Simulation summary

Q: What does r2SCAN give for a Zn atom (bonded to 4 O; 2.34 Å from the defect) at interstitial H (charge -1; as a hydroxyl; nearest metals Zn at 2.3 Å, Zn at 2.3 Å, Ga at 2.5 Å, Ga at 2.8 Å and In at 3.0 Å) in amorphous multicomponent oxide with In, Ga and Zn cations in a mole ratio of 1:1:2 (remark: such values missed their lab check; a learned potential made the glass; metals trap two of the electrons, and in HSE06 such forms are almost never as stable as charge +1)?
A: The ⁶⁷Zn quadrupole coupling C_Q (eQV_zz/h) is 27.7 MHz and the quadrupole asymmetry parameter η is 0.56.

Q: What does r2SCAN+rVV10 give for lanthanum-doped wurtzite Al0.75Sc0.25N (16.7% of cation sites) ((0001) growth plane, -3% biaxial strain, disorder represented by a single quasi-random Al28Sc12La8N48 supercell) (remark: this method missed its lab check)?
A: The high-frequency relative permittivity ε∞ perpendicular to c is 5.73 and the ε∞ parallel to c is 5.86.

Task: estimate the HSE06 result for Ge-doped tetragonal ZrO2 (P42/nmc) with 6.25% of the cation sites substituted (zero stress, one Zr30Ge2O64 special quasirandom structure (SQS)) (remark: not checked against measurements).
Answer: shortest cell edge in the pseudocubic setting 5.066 Å, bpc (apc ≤ bpc ≤ cpc) 5.066 Å and length of the longest pseudocubic cell edge 5.211 Å

Task: estimate the r2SCAN result for the Cl-decorated Σ9 (221)[1-10] symmetric tilt grain boundary in fcc Cu (substituted for Cu, areal solute concentration 5.21 atoms/nm²) (remark: the solute changed the boundary's structure).
Answer: min. Cl-Cu interatomic distance, d_min 2.37 Å, smallest distance between two Cl atoms 2.53 Å, Q_Bader of solute Cl -0.49 e and dilation normal to the GB plane relative to the clean GB 0.38 Å

Task: estimate the LDA result for rutile TiO2 with 3 Sc for Ti and 1 interstitial Sc in 12 formula units (lowest arrangement found, stress-free, space group P1, the ideal rutile cell's axes a ≤ b) (remark: not checked against measurements; the rutile cell can't hold a distortion that may lower it).
Answer: cell parameter a 4.646 Å, lattice parameter b 4.753 Å, lattice parameter c 2.977 Å, V/Z 32.87 Å^3 and largest deviation of α, β or γ from 90° 1.1 degrees

Task: estimate the r2SCAN ΔSCF on r2SCAN+rVV10 geometries result for a C atom (in a molecule with no bond to the surface; bonded to H, 2 C and Hf; one of 5 alike) of intact adsorbed HfCp(NMe2)3 on (101)-oriented α-cristobalite SiO2 with a single-silanol surface concentration of 4.9 × 10¹⁴ cm⁻² (adsorbate coverage of 0.61 per nm²) (remark: its lab check passed, but had no case like this).
Answer: C 1s binding energy (referenced to the vacuum level of the adsorbate-free surface, calibrated to one measured line) 290.30 eV

Task: estimate the optB88-vdW//r2SCAN+rVV10 result for the reaction Hf(OtBu)4 → C16H35HfO4* + H* (by C-H scission; Hf(OtBu)4 = tetrakis(tert-butoxo)hafnium) on bare (111) face of platinum (A = 1.67 nm² per cell) (remark: r2SCAN+rVV10 missed its lab check on barriers; its electronic state is in doubt).
Answer: activation energy from the adsorbed state 0.83 eV and TS energy relative to separated reactants -1.47 eV

Task: estimate the scalar-relativistic r2SCAN result for the zirconium–gold neutral-atom pair in isolation (pair potential normalized to the Coulomb repulsion of the bare nuclei, lowest electronic state obtained) (remark: not checked against measurements; r2SCAN's free Zr atom has a configuration that isn't the lowest in CCSD(T)).
Answer: interatomic screening function at 1.8 Å separation 0.000183, interatomic screening function at 2 Å separation -6.85e-06 and interatomic screening function at 2.2 Å separation -0.000108

Q: What does harmonic transition-state theory on RPBE//rev-vdW-DF2 give for the reaction Si(CH3)(OC(CF3)(CHC(CF3)(O)))* → hfac* + SiCH3* on Ru(0001) (hfac: hexafluoroacetylacetonate)?
A: The log10 kf(200 °C) in s⁻¹ is 10.3, the log10 kf(300 °C) in s⁻¹ is 10.8, the log10 kf(400 °C) in s⁻¹ is 11.1 and the base-10 logarithm of the per-site reverse rate constant in s⁻¹ at 300 °C and unit coverages is 8.8.

Task: estimate the LAK on r2SCAN geometries result for an O atom (neighbours Ga at 1.88 Å (which has 3 O), Ga at 1.91 Å (4 O), Zn at 2.10 Å (5 O), In at 2.33 Å (5 O); 2.9 Å from the defect) at an O vacancy (charge +1; the missing O was bonded to 1 Ga and 2 Zn; nearest metals Ga at 1.8 Å, Zn at 2.0 Å, Zn at 2.2 Å, In at 2.9 Å and Ga at 3.4 Å) in amorphous multicomponent oxide with In, Ga and Zn cations in a mole ratio of 5:1:3 (remark: not checked against measurements; a learned potential made the glass; this form is never the stable one in HSE06).
Answer: A_iso(¹⁷O) -34.0 MHz, ¹⁷O HFC tensor principal value of least magnitude -26.1 MHz, ¹⁷O hyperfine principal value (intermediate in magnitude) -26.5 MHz and largest-magnitude principal component of the oxygen-17 hyperfine interaction -49.4 MHz

Task: estimate the optB88-vdW//rev-vdW-DF2 result for SiBrCl3* dissociation into SiCl3* and Br* on the Si-terminated C49-TiSi2(021) surface (a < c < b) (remark: the same calculation in rev-vdW-DF2 missed its lab check; the saddle is mainly another motion than the bond's breaking).
Answer: transition-state energy relative to the adsorbed reactant 0.54 eV and apparent activation barrier, referenced to the gas-phase reactant 0.04 eV

Task: estimate the r2SCAN result for sulfur segregated at the Cu(111)∥N-terminated wz-AlN(000-1) coincidence interface (1 solute per 0.72 nm², 13:9 surface unit cell match, twist angle 13.9°, AlN strain -2.2% and -2.2%) (remark: not checked against measurements; an idealized interface, with no sites tried inside the AlN; the fracture surfaces are metastable; the conductor would break within itself first).
Answer: E_seg^FS, solute from a bulk substitutional site in Cu to the Cu fracture surface (negative = binding) -2.82 eV

Task: estimate the ωB97M-V/SMD//B3LYP-D4 result for the aqueous cleavage of the Si-F bond of Si(OSiH3)(OH)2-F (a cluster model of fluorinated SiO2) by water (3 further explicit waters, in pure water, associative path) (remark: this method missed its lab check).
Answer: ΔG of the reactant complex vs. separated reactants (25 °C) 10.0 kJ mol⁻¹, G_rel of the 1st TS (forming Si–O bond, 25 °C, zero at separated reactants) 35.9 kJ mol⁻¹, ΔG of the first intermediate (adduct) vs. separated reactants at 25 °C 29.0 kJ mol⁻¹, Gibbs energy ΔG of transition state 2 (transfer of hydrogen) relative to the infinitely separated reactants at 25 °C 49.6 kJ mol⁻¹, Gibbs free energy of the second intermediate (adduct) relative to the separated reactants at 25 °C 48.4 kJ mol⁻¹ and free energy of the third transition state (Si-F bond breaking) with respect to the isolated reactants at 25 °C 73.0 kJ mol⁻¹

Task: estimate the rev-vdW-DF2 result for an ordered monolayer of the phosphonic acid C8H19O3P (R-PO(OH)2 → RPO3H* + H*, R = octyl, H* on a surface anion) on bare wurtzite ZnO(10-10) (2.98 molecules/nm², 1 per cell) (remark: this kind of calculation missed its lab check; such tilts were far too large).
Answer: tilt angle of the tails relative to the surface normal 54 degrees

Q: What does CCSD(T)//ωB97X-D3(BJ) give for the gas-phase ion-pair formation e⁻ + IrCl2(NH2) → IrCl(NH2)⁺ + Cl⁻ + e⁻ (remark: not checked against measurements)?
A: The thermochemical threshold at 0 K is 8.42 eV.

Task: estimate the CCSD(T)//PBE0-D3(BJ) result for the gas-phase reaction ZnMe(SiH3) → Zn(SiH3) + Me (remark: the same calculation in ωB97M-V missed its lab check).
Answer: bond dissociation enthalpy, ΔH_298 309.8 kJ mol⁻¹

Q: What does PBEsol (partly with r2SCAN force constants) + T-matrix give for an As substitutional on O (AsO) in sapphire (Al2O3) (q = -1) (remark: not checked against measurements; the defect's scattering is probably a little low; a weak resonance can come from the cell's size)?
A: The resonance frequency for phonon scattering is 3.2 THz.

Q: What does r2SCAN-D4//PBE0-D3(BJ) give for the gas-phase reaction [LiCl]2 → 2 LiCl?
A: The dissociation enthalpy at 298 K is 209.0 kJ mol⁻¹.

Task: estimate the transition-state theory on ωB97M-V//r2SCAN+rVV10 result for the reaction N-H* + RuCpEt(CO)2 → N-RuEt(CO)2* + CpH (RuCpEt(CO)2 = dicarbonyl(cyclopentadienyl)(ethyl)ruthenium) at a full inhibitor layer of acetylacetone (enol) (bound by Hacac + NH2* → C5H7O2* + NH3; 3.4 per nm²), less one molecule per cell, on a-Si3N4 with an areal density of 4.3 per nm² for NH2 and 4.3 per nm² for NH (at a gas pressure of 10 Pa, in a 1.16 nm² simulation cell) (remark: not checked against measurements; its edge-sharing tetrahedra may be unusually reactive; one patch of a glass that a learned potential made; the separated products may be too high; the slab has a lower form; with estimated vibrations).
Answer: log10(k_des/s⁻¹) of the gaseous product at 250 °C 12.5

Q: What does PBEsol give for Y-Nb co-doped m-ZrO2 (P21/c), 3.12 cat% Y and 3.12 cat% Nb (zero stress, one Zr30YNbO64 special quasirandom structure (SQS)) (remark: not checked against measurements)?
A: The total energy difference with respect to the polar Pca2_1 polymorph is -49.7 meV per formula unit.

Q: What does HSE06 on r2SCAN geometries give for an O atom (bonded to 1 In and 2 Ga; 2.72 Å from the defect) at an O vacancy (charge 0; the missing O was bonded to 3 Ga; nearest metals Ga at 1.4 Å, Ga at 1.5 Å, Ga at 2.3 Å, Ga at 2.7 Å and Ga at 3.4 Å) in amorphous In-Ga mixed oxide with a molar In-to-Ga ratio of 1:5 (remark: such values missed their lab check; a learned potential made the glass; includes a lasting rearrangement of the glass)?
A: The ¹⁷O C_Q is -6.30 MHz.

Task: estimate the PBEsol + transition-state theory with r2SCAN vibrations result for a vacant Y site (VY) in cubic Al2Y (Fd-3m) (remark: the same calculation in r2SCAN missed its lab check on diffusion in compounds).
Answer: log10(D_defect / cm² s⁻¹) at 300 °C -8.3

Task: estimate the PBEsol result for a slab of Ta-terminated rocksalt TaN(111) (3 atomic layers) sandwiched between two C11b MoSi2(110) electrodes (stack listed bottom to top, 3:7:3 surface unit cells, maximum strain 3.3%, twist between close-packed rows of successive crystals 19° then 19°) (remark: the same calculation in r2SCAN missed its lab check; an idealized interface).
Answer: work of adhesion between the TaN and the upper MoSi2 5.05 J/m²

Task: estimate the a collision-limit estimate on CCSD(T)//PBE0-D3(BJ) result for the gas-phase reaction ReI5 → ReI4 + I (remark: not checked against measurements; a ground state's spin is unsure).
Answer: log10 of the upper limit to the high-pressure-limit rate constant (s⁻¹) at 200 °C 2.6, log10 of the upper limit to the high-pressure-limit rate constant (s⁻¹) at 300 °C 5.2 and log10 of the upper limit to the high-pressure-limit rate constant (s⁻¹) at 400 °C 7.0

Q: What does r2SCAN give for a B substitutional on F (BF) in trigonal YOF?
A: The Bader charge of the B atom in charge state +4 is 2.38 e, the Bader charge of the B atom in charge state +2 is 0.98 e, the Bader charge of the B atom in charge state +1 is 0.27 e, the Bader charge of the B atom in charge state 0 is -0.28 e, the Bader charge of the B atom in charge state -2 is -1.50 e and the Bader charge of the B atom in charge state -3 is -1.83 e.

Task: estimate the r2SCAN-D4/SMD//B3LYP-D4 with 12 explicit outer waters result for the acid ionization [SiF2(OH)2(H2O)](aq) ⇌ H⁺(aq) + [SiF2(OH)3]⁻(aq) (remark: the same calculation in ωB97M-V/SMD missed its lab check; the method's mean absolute error on like measurements is 2.6 log units).
Answer: acid dissociation exponent at 25 °C 1.6

Task: estimate the r2SCAN+rVV10//rev-vdW-DF2 result for cyclo[C(CCH2)CHCHCHCH]* → cyclo[C(CCH)CHCHCHCH]* + H* on Al/Ir-terminated IrAl(110) (remark: not checked against measurements).
Answer: reaction energy with each species adsorbed separately -0.05 eV

Task: estimate the r2SCAN result for polar orthorhombic (Pca21) Hf0.5Zr0.5O2 with Y on 6.25% of the cation sites and Ta on 6.25% of the cation sites (stress-free, one quasi-random Hf14Zr14Y2Ta2O64 cell, uniform polarization reversal with the polar and spacer layers swapping roles) (remark: not checked against measurements; another path to the same state is lower).
Answer: polarisation switching barrier 58.2 meV per formula unit

Task: estimate the RPBE + defect scattering theory result for interstitial Ti in Al3Ti (I4/mmm) (D022 structure) (remark: not checked against measurements; a host atom left its site as it relaxed).
Answer: Δρ0,avg/c in the dilute limit 33.9 μΩ cm per at.%

Q: What does transition-state theory with Eckart tunneling on PBE0-D3(BJ)//ωB97X-D3(BJ) (ωB97X-V for some structures) give for the gas-phase addition WOF4 + NH3 → W(NH2)(OH)F4 (remark: not checked against measurements; may be far slower at low pressure)?
A: The log10 rate constant (cm3 molecule-1 s-1, 100 °C, high-P limit) is -27.2, the log10 rate constant (cm3 molecule-1 s-1, 200 °C, high-P limit) is -24.2, the log10 rate constant (cm3 molecule-1 s-1, 300 °C, high-P limit) is -22.3 and the log10 rate constant (cm3 molecule-1 s-1, 400 °C, high-P limit) is -20.9.

Q: What does PBE0-D3(BJ) on r2SCAN+rVV10 geometries give for one CH4 molecule in amorphous SiCN:H with a hydrogen content of 21 at.% (simulation cell Si46N32C26H28) (site: one cell's bottleneck, ring: 8 Si, 4 C, 4 N, center to nearest atom of undisturbed glass: 1.51 Å, shortest contact: H–H 1.81 Å) (remark: not checked against measurements; the glass is a bond-switching model; for the intact gas, which may also react with the glass)?
A: The energy barrier for permeation from the gas phase to the highest saddle point on the most favourable path through the glass is 2.11 eV and the ETS − E_min for diffusion (TS: highest point of the easiest path through the glass, min: lowest-energy site) is 2.54 eV.

Q: What does RPBE//rev-vdW-DF2 give for the (111) surface of HfSi (Pnma) (outer planes as cut: Si/Hf/Si/Si at depths of 0.0/0.1/0.8/1.2 Å, axes: 6.9 × 3.8 × 5.2 Å) (remark: not checked against measurements)?
A: The surface energy σ (at mid-range chemical potentials) is 1.99 J/m².